Simulation summary

free-standing (110)-cut membrane of rutile-structured TiO$_2$ (P42/mnm) comprising 4 cationic layers, 1 adsorbed H$_2$O per face in a 2×1 cell (38 Å²) | r²SCAN on r²SCAN+rVV10 geometries (remark: not checked against measurements; these methods wrongly put other TiO2 phases below rutile) | energy relative to the bulk rutile (P42/mnm) phase and free H2O at 0 K: 71.6 meV per cation